First-principles data

crystal & system & method & remark & E_f (vs. H2O(g), CH4(g), HF(g), H2(g)) [eV] & change in E_ads with respect to the pristine surface (positive = less strongly bound) [eV] \\
\hline
CF3C(O)O adsorbed on F-precovered Ir(111) with 7.8 F atoms per nm² & 1.03 nm² surface supercell & optB88-vdW//rev-vdW-DF2 & the same calculation in rev-vdW-DF2 missed its lab check on clean surfaces & 3.34 & -0.22 \\